Compound & Space group & System & Functional & Remark & Highest zone-center phonon [cm-1] \\
\hline
Cu3Au-type PdCu$_{3}$ & - & - & EAM (force field) & without LO-TO splitting & 252 \\
cubic cesium lead bromide & - & uniaxial [110] strain of +2%, laterally clamped & PBEsol & without LO-TO splitting & 91 \\
GeBi2Te4 & - & sheet, +2% biaxial strain in its plane & r²SCAN & without LO-TO splitting & 146 \\
tetragonal NaLiFe$_{2}$Bi$_{2}$ & P4mm, No. 99 & - & MACE-MPA-0 (machine-learned potential) & without LO-TO splitting & 430 \\
rhombohedral SnZnSeTe & R3m, No. 160 & - & PET-OMAD-S (machine-learned potential) & without LO-TO splitting & 202 \\
SnSiO4 & Cmmm & on the lattice of TiSiO4 & LDA & without LO-TO splitting & 958 \\
rhombohedral Al$_{2}$NP & R3m, No. 160 & +1% biaxial strain parallel to (0001) & PBE+D3(BJ) & without LO-TO splitting & 646 \\
MnFePt6 & Fm-3m & - & PET-OMat-S (machine-learned potential) & without LO-TO splitting & 205 \\
CsCl-type PdLi & Pm-3m, No. 221 & - & r²SCAN & without LO-TO splitting & 385 \\
HgCdSTe & P3m1 & -0.75% uniaxial strain along [11-20] & PET-OMAD-S (machine-learned potential) & without LO-TO splitting & 239 \\
tetragonal Al$_{2}$SbAs & P-4m2, No. 115 & - & LDA & without LO-TO splitting & 364 \\
BaAl2ZrO6 & P4/mmm & - & PET-OMat-S (machine-learned potential) & without LO-TO splitting & 834 \\